{"compound": "VNbS4", "system": "2D form, isotropic in-plane strain of +4%", "method": "DFT (LDA)", "vacuum work function [eV]": 6.36}